First-principles data

compound	symmetry	functional	mixing energy relative to LaY2Sc3O9 and LaBi2Sc3O9 in the Cm structure [meV atom⁻¹]
LaYBiSc3O9	Cm, no. 8	DFT (r2SCAN)	-2.044